DFT results

crystal; case; functional; remark; ΔE_diss(0 K) [eV]
the gas-phase dissociation SnF(NH2)3 → Sn(NH2)3 + F; -; ωB97M-V//ωB97X-D3(BJ); not checked against measurements; 5.03
reaction CF3CH=CHCF3(g) → CF3CHCCF3(g) + H(g); parent molecule: (E)-1,1,1,4,4,4-hexafluoro-2-butene; B2GP-PLYP-D3(BJ)//ωB97X-D3(BJ); not checked against measurements; 4.87
gas-phase dissociation Hf(NMe2)(OH)2 → Hf(OH)2 + NMe2; -; r²SCAN-D4//ωB97X-D3(BJ); not checked against measurements; 4.12
the gas-phase dissociation InH2Me → InHMe + H; -; CCSD(T)//ωB97X-D3(BJ); not checked against measurements; 3.03